Simulation summary

Dy2 In1 Si2 (No. 55) / r2SCAN meta-GGA / mass density: 7.57 g/cc / formation energy ΔEcp relative to the most competing phases: 12 meV/atom / electronic DOS g(EF): 0.29 per eV per atom
anatase (titanium dioxide) / r2SCAN meta-GGA / mass density: 3.88 g/cc / E_coh: 6.78 eV atom⁻¹; vs measured: density = 3.9 g/cm³ (anatase), cohesive energy = 6.5625 eV per atom (anatase, 0 K)